Simulation summary

DFT-PBE predicts that an aluminum-on-silicon substitution (AlSi) in β-silicon nitride [P63/m] (1-in-12 replacement) has a substitution energy of 1.33 eV.

MACE-MPA-0 (machine-learned potential) gives Ba3Zr2SnO9 [P-3m1] a transverse speed of sound in a polycrystal of 3.653 km/s and an elastic Debye temperature of 488.3 K.

Experimentally, AlN (P63mc) has a band gap of 6.2 eV (2H, 300 K). RPBE predicts that aluminum nitride (AlN) has a calculated widest gap near the Fermi level of 4.263 eV and a calculated gap between filled and empty levels of 4.263 eV.

PW91 predicts that a tin-on-antimony substitution (SnSb) (next to 1 Se and 5 Te) in a sheet of Bi2Sb2SeTe5 (1-in-4 replacement) has a calculated widest gap near the Fermi level of 0.514 eV and a calculated gap between filled and empty levels of 0.000 eV.